Computed values

α-cristobalite SiO2(101) with 4.9 single silanols per nm², band of the Hf-Cl stretch of Cl bonded to Hf (one mode per cell) at the reacting site after the step O-HfCl3* + H → O-HfCl2* + HCl (earlier: HfCl4 binds at O-H and loses Cl as HCl), 1.6 nm² cell
functional: r2SCAN+rVV10
remark: not checked against measurements; the product may have lower forms; less sure, as it couples to atoms that were held
infrared intensity (per cell, field normal to the surface): 4.7 km/mol